Calculated properties

When a (001)-oriented surface of tetragonal lanthanum carbide (16.3 Å film) is calculated with PBE+D3(BJ) (remark: doubtful: it includes the strain energy of another functional's geometry), the specific surface energy is 1.07 J m-2. When a (0001)-oriented surface of alpha-quartz silicon(IV) oxide (space group P3_221) (7.4 Å film) is calculated with GGA-PBE, the specific surface energy is 2.20 J m-2. Experimentally, SiO2 (quartz, P3121) has a mean surface energy of 0.78 J/m² (powder). We ran PBE+U on a (001)-oriented surface of nickel tungsten oxide (space group P2/c) (9.8 Å film) (remark: doubtful: it includes the strain energy of another functional's geometry) and found that its specific surface energy is 1.15 J m-2. We ran GGA-PBEsol on a (001)-oriented surface of body-centered cubic columbium (8.2 Å film) and found that its specific surface energy is 2.60 J m-2. When Nb (Im-3m) is measured, the mean surface energy is 2.1 J/m² (high temperature, printed temperature unit doubtful).